Calculated properties

With LDA, we obtain for Ca2Pt3Au3Al4 (space group Cmmm) (remark: doubtful: it includes the strain energy of another functional's geometry) an energy relative to the composition-weighted average of CaPt3Al2 and CaAu3Al2 in their P6/mmm forms of 22.52 meV atom⁻¹.